{"compound": "PdGaS3", "space_group": "Pnnm", "method": "r²SCAN+rVV10", "formation energy [eV per atom]": -0.55}
{"compound": "CaCrSb", "space_group": "Pnma", "method": "r²SCAN+rVV10", "formation energy [eV per atom]": -0.67}
{"compound": "Ni3BiN", "space_group": "Cmcm", "method": "r²SCAN+rVV10", "formation energy [eV per atom]": 0.17}
{"compound": "BaCdAs2", "space_group": "Imm2", "method": "HSEsol", "formation energy [eV per atom]": -0.79}